Calculations on substitutional lanthanum on an nickel site in a-Ni₅₀Zr₅₀ (avg. over sites) with DFT (r2SCAN) (remark: this method missed its lab check; a learned potential made the glass; only 1 site gave a value; sites were chosen for an easy hop of the host's atom) yield an activation energy of the vacancy hop relative to Ni's own (barrier difference less binding) of -0.64 eV.
With PBEsol on r2SCAN geometries, we obtain for substitutional rhenium on an nickel site in a-Ni₅₀Ta₅₀ (avg. over sites) (remark: the same calculation in r2SCAN missed its lab check; a learned potential made the glass; only 2 sites gave a value; sites were chosen for an easy hop of the host's atom) an activation energy of the vacancy hop relative to Ni's own (barrier difference less binding) of -0.26 eV.